Calculated properties

At the PET-OMAD-S (machine-learned potential) level, AlHfZn4 [P6/mmm] shows a V/N of 15 Å³ per atom.

According to MACE-MPA-0 (machine-learned potential), Mg5TiAl2 [C222] has an arithmetic mean of the Voigt and Reuss shear moduli of 25.15 GPa, a Young's modulus E in the Hill approximation of 65.47 GPa, a maximum zone-centre phonon frequency ω_max of the modelled cell of 267.9 cm^-1, a ΔH_mix relative to Ti3Al (I4/mmm) and Mg3Al (I4/mmm) of 55.14 meV atom⁻¹, a VRH Poisson's ratio of 0.302 and a polycrystalline longitudinal sound velocity of 6.166 km s⁻¹.

According to DFT (PBEsol), In2GaN3 [Cmc2_1] has a V/N of 14 Å³ per atom.

At the DFT (PBEsol) level, SrCoSi [P4/nmm] shows a lowest Γ-point phonon frequency excluding acoustic modes (imaginary reported as negative) of 95.33 cm^-1, a basal-plane resistivity due to electron-phonon scattering at 300 K of 21.64 uOhm cm, a phonon-induced electrical resistivity in the c direction at 300 K of 15.47 uOhm cm, an electron-phonon mass enhancement parameter λ of 0.192 and an electron mean free path at 300 K of 10.94 nm.

At the DFT (PBEsol) level, TiNiCuAl [F-43m] shows a density of states within about 0.2 eV of the Fermi energy of 0.506 states/eV per atom, an average Fermi velocity of 3.136 10⁵ m/s, an arithmetic mean of the Voigt and Reuss shear moduli of 68.13 GPa, a Young's modulus E in the Hill approximation of 179.5 GPa, an elastic constant C11 of 209.1 GPa and an elastic constant C12 of 141.5 GPa.

At the LDA (VWN) level, CdTaN2 [P4/mmm] shows a density of states within about 0.2 eV of the Fermi energy of 0.261 states/eV per atom and an average Fermi velocity of 6.633 10⁵ m/s.

According to HSE06 hybrid DFT, Cu2GeSSe2 [Cmc2_1] has a conduction-band effective mass of 0.14 m0.

According to DFT (PBEsol), SrMgCu2As2 [P-3m1] has a lowest Γ-point phonon frequency excluding acoustic modes (imaginary reported as negative) of 58.92 cm^-1.